DFT results

Q: What does LAK on r2SCAN geometries give for an O atom (bonded to 2 In and 2 Zn at 2.08 to 2.14 Å) in amorphous phase of In-Ga-Zn-O with 5:1:6 cation stoichiometry (defect-free quenched configuration #5) (remark: such values missed their lab check; a learned potential made the glass)?
A: The quadrupole coupling C_Q of ¹⁷O is 3.67 MHz.

Task: estimate the HSE06 on r2SCAN geometries result for an O atom (bonded to 1 Ga and 3 Zn; 3.54 Å from the defect) at interstitial H (charge -1; as a hydroxyl; nearest metals Zn at 2.3 Å, Zn at 2.4 Å, Zn at 2.6 Å, Zn at 2.7 Å and Ga at 3.0 Å) in amorphous ternary oxide containing gallium and zinc in a mole ratio of 1 to 2 (remark: such values missed their lab check; a learned potential made the glass; metals trap two of the electrons, and in HSE06 such forms are almost never as stable as charge +1; includes a lasting rearrangement of the glass; the sign means little, as η is near 1).
Answer: quadrupole coupling C_Q of ¹⁷O -2.51 MHz

Task: estimate the LAK on r2SCAN geometries result for an O atom (bonded to 2 In and 2 Zn at 1.99 to 2.23 Å) in amorphous In-Ga-Zn oxide (In:Ga:Zn = 2:1:1) (defect-free, quenched sample 8) (remark: such values missed their lab check; a learned potential made the glass; the sign means little, as η is near 1).
Answer: quadrupole coupling C_Q of ¹⁷O -1.50 MHz

Q: What does LAK on r2SCAN geometries give for an O atom (bonded to 1 In and 3 Ga; 3.24 Å from the defect) at an O vacancy (charge 0; the missing O was bonded to 1 In and 2 Ga; nearest metals Ga at 1.2 Å, In at 2.2 Å, Ga at 2.6 Å, Ga at 2.8 Å and Ga at 3.5 Å) in amorphous ternary oxide containing indium and gallium in a mole ratio of 1 to 2 (remark: such values missed their lab check; a learned potential made the glass)?
A: The quadrupole coupling C_Q of ¹⁷O is 1.89 MHz.

Task: estimate the LAK on r2SCAN geometries result for an O atom (bonded to 1 In and 2 Ga; 3.76 Å from the defect) at interstitial H (charge +1; as a hydroxyl; nearest metals Ga at 2.4 Å, Ga at 2.7 Å, In at 2.8 Å, In at 2.8 Å and In at 2.8 Å) in amorphous In-Ga oxide (In:Ga = 1:1) (remark: such values missed their lab check; a learned potential made the glass).
Answer: quadrupole coupling C_Q of ¹⁷O 4.71 MHz

Task: estimate the LAK on r2SCAN geometries result for an O atom (bonded to 1 Ga and 2 Zn; 2.69 Å from the defect) at an O vacancy with one H 4.0 Å away (charge -1; as H on metal; the missing O was bonded to 2 Ga and 2 Zn; the metals nearest to the vacant site are Ga at 1.3 Å, Zn at 1.8 Å, Zn at 2.1 Å, Zn at 3.2 Å and Zn at 3.4 Å) in amorphous ternary oxide containing gallium and zinc in a mole ratio of 1 to 1 (remark: such values missed their lab check; a learned potential made the glass; metals trap two of the electrons).
Answer: quadrupole coupling C_Q of ¹⁷O 4.44 MHz

Task: estimate the LAK on r2SCAN geometries result for an O atom (bonded to 1 Ga and 2 Zn; to 1 In, 1 Ga and 2 Zn without the defect; 3.49 Å from the defect) at interstitial H (charge -1; as a hydroxyl; nearest metals Zn at 2.3 Å, Zn at 2.4 Å, Ga at 2.6 Å, Zn at 2.6 Å and In at 3.0 Å) in amorphous phase of In-Ga-Zn-O with 1:3:6 cation stoichiometry (remark: such values missed their lab check; a learned potential made the glass; metals trap two of the electrons, and in HSE06 such forms are almost never as stable as charge +1; includes a lasting rearrangement of the glass).
Answer: quadrupole coupling C_Q of ¹⁷O 4.26 MHz

Q: What does HSE06 on r2SCAN geometries give for an O atom (bonded to 3 Ga; 3.57 Å from the defect) at an O vacancy holding one H (charge -1; as H on metal; the missing O was bonded to 3 Ga; nearest metals Ga at 1.9 Å, Ga at 2.0 Å, Ga at 2.2 Å, Ga at 3.0 Å and Ga at 3.2 Å) in amorphous Ga2O3 (remark: such values missed their lab check; a learned potential made the glass; metals trap two of the electrons)?
A: The quadrupole coupling C_Q of ¹⁷O is 4.99 MHz.